Task: estimate the PBE+D3(BJ) result for P substituting for Se in MoSeTe (P-6m2) (1 in 8).
Answer: a 3.384 Å, unit-cell parameter c 12.97 Å, average distance from the dopant site to its 3 nearest neighbors 2.431 Å and relative variation of the volume per atom -1.753 %